Within r2SCAN+rVV10, Ac3AgS2 (space group Cmcm, #63) is found to have a magnetic moment per atom of 0.07 Bohr magnetons per atom. Within r2SCAN meta-GGA, Co2Ni (space group Immm, #71) is found to have a magnetic moment per atom of 1.45 Bohr magnetons per atom. V8O6(OH)10S (space group P-1, #2) was studied in r2SCAN meta-GGA (remark: the magnetic order is undecided), where its magnetic moment per atom equals 0.46 Bohr magnetons per atom. Within r2SCAN+U, WO3 (tungsten(VI) oxide) (space group P6mm, #183) is found to have a magnetic moment per atom of 0.00 Bohr magnetons per atom. Pb21RhV6O28(PO4)7 (space group R3, #146) was studied in r2SCAN+rVV10, where its magnetic moment per atom equals 0.00 Bohr magnetons per atom. Within r2SCAN meta-GGA, Ru3BeO (space group P3m1) is found to have a magnetic moment per atom of 0.00 Bohr magnetons per atom. PrCoGe (space group P4/nmm, #129) was studied in r2SCAN meta-GGA (remark: 4f moments left out), where its magnetic moment per atom equals 0.00 Bohr magnetons per atom. Within r2SCAN meta-GGA, Sr2Mg7As6 (space group P-31m, #162) is found to have a magnetic moment per atom of 0.00 Bohr magnetons per atom. K14Pb17O24 (space group P1, #1) was studied in r2SCAN meta-GGA, where its magnetic moment per atom equals 0.00 Bohr magnetons per atom. Within r2SCAN+rVV10, NaMg2GaTe4 (space group Pnma, #62) is found to have a magnetic moment per atom of 0.00 Bohr magnetons per atom. YMg2Pd3 (space group Cmmm, #65) was studied in r2SCAN meta-GGA, where its magnetic moment per atom equals 0.00 Bohr magnetons per atom. Ti3O4 (space group Cmmm, #65) was studied in r2SCAN meta-GGA, where its magnetic moment per atom equals 0.00 Bohr magnetons per atom. Within r2SCAN+U, La2NiGaO6 (space group P2_1/c, #14) is found to have a magnetic moment per atom of 0.10 Bohr magnetons per atom. Within r2SCAN meta-GGA, Re2Al2GeSi (space group P4mm) is found to have a magnetic moment per atom of 0.00 Bohr magnetons per atom. Within r2SCAN meta-GGA, MgSeO3 (magnesium selenite) (space group C2/c, #15) is found to have a magnetic moment per atom of 0.00 Bohr magnetons per atom. Within r2SCAN+rVV10, LiBiTe2 (space group R-3m, #166) is found to have a magnetic moment per atom of 0.00 Bohr magnetons per atom. SrCa2CdS4 (space group Cmmm, #65) was studied in r2SCAN meta-GGA, where its magnetic moment per atom equals 0.00 Bohr magnetons per atom. Within r2SCAN meta-GGA, BeAlVO4 (space group P4_122, #91) is found to have a magnetic moment per atom of 0.00 Bohr magnetons per atom. Within r2SCAN meta-GGA, Y2GeO5 (yttrium oxyorthogermanate) (space group C2/c, #15) is found to have a magnetic moment per atom of 0.00 Bohr magnetons per atom. Within optB88-vdW, Cs2Ta2W9S22 (space group Amm2, #38) is found to have a magnetic moment per atom of 0.00 Bohr magnetons per atom. Within r2SCAN+rVV10, CH2BPS (space group P3m1, #156) is found to have a magnetic moment per atom of 0.00 Bohr magnetons per atom. triclinic magnesium pyroborate was studied in HSE06 hybrid DFT, where its magnetic moment per atom equals 0.00 Bohr magnetons per atom. InSb3O6(PO4)2 (space group R-3m) was studied in rev-vdW-DF2, where its magnetic moment per atom equals 0.00 Bohr magnetons per atom. Within r2SCAN meta-GGA, Ti5N2 (space group C2/c) is found to have a magnetic moment per atom of 0.00 Bohr magnetons per atom.